Calculated properties

[DFT-r2SCAN] tetragonal CaIr2Ge2 (space group I4/mmm): mean on site force constant (Ca) = 65 N/m, mean on site force constant (Ir) = 230 N/m, mean on site force constant (Ge) = 206 N/m
[DFT-r2SCAN] orthorhombic CuSeO3·2H2O (space group P2_12_12_1): mean on site force constant (Cu) = 216 N/m, mean on site force constant (H) = 247 N/m, mean on site force constant (Se) = 529 N/m, mean on site force constant (O) = 357 N/m
[DFT-r2SCAN] cubic Ru2HfSi (space group Fm-3m): mean on site force constant (Ru) = 246 N/m, mean on site force constant (Hf) = 293 N/m, mean on site force constant (Si) = 119 N/m
[DFT-r2SCAN] ThPd2Si2 (space group I4/mmm): mean on site force constant (Th) = 122 N/m, mean on site force constant (Pd) = 95 N/m, mean on site force constant (Si) = 146 N/m
[r2SCAN+rVV10] monoclinic Sr3Si2As4 (space group C2/c): mean on site force constant (Sr) = 71 N/m, mean on site force constant (Si) = 194 N/m, mean on site force constant (As) = 119 N/m
[DFT-r2SCAN] tetragonal ScHf4N5 (space group I4/m): mean on site force constant (Sc) = 203 N/m, mean on site force constant (Hf) = 234 N/m, mean on site force constant (N) = 207 N/m
[DFT-r2SCAN] hexagonal Au2InGa2 (space group P6_3/mmc): mean on site force constant (Au) = 109 N/m, mean on site force constant (In) = 84 N/m, mean on site force constant (Ga) = 82 N/m
[DFT-r2SCAN] monoclinic TlBSe3 (space group Cc): mean on site force constant (Tl) = 17 N/m, mean on site force constant (B) = 213 N/m, mean on site force constant (Se) = 145 N/m
[DFT-r2SCAN] hexagonal Nd(OH)3: mean on site force constant (Nd) = 238 N/m, mean on site force constant (O) = 362 N/m, mean on site force constant (H) = 283 N/m
[DFT-r2SCAN] orthorhombic YNiIn2 (space group Cmcm): mean on site force constant (Y) = 90 N/m, mean on site force constant (Ni) = 90 N/m, mean on site force constant (In) = 107 N/m
[DFT-r2SCAN] eta-Mn3N2: mean on site force constant (Mn) = 174 N/m, mean on site force constant (N) = 186 N/m
[DFT-r2SCAN] orthorhombic La2TeO6 (space group P2_12_12_1): mean on site force constant (La) = 191 N/m, mean on site force constant (Te) = 728 N/m, mean on site force constant (O) = 193 N/m